Sb at the Σ13 (510)[001] symmetric tilt grain boundary in bcc Mo, substituting for Mo 1.6 Å from the boundary plane, one solute atom per 0.76 nm² / r²SCAN (remark: this method missed its lab check) / segregation energy from a substitutional site in bulk Mo (negative if bound): -0.37 eV